## CuBr2 (C2/m)
r²SCAN+rVV10 shifted to the HSE06 gap results
refractive index n (λ → ∞): 2.32
optical permittivity ε$_{opt}$: 5.37
refractive index at 589 nm: 3.02
double refraction at long wavelengths: 0.728
589 nm birefringence: 1.708
direct absorption edge (α = 1 μm⁻¹): 2.28 eV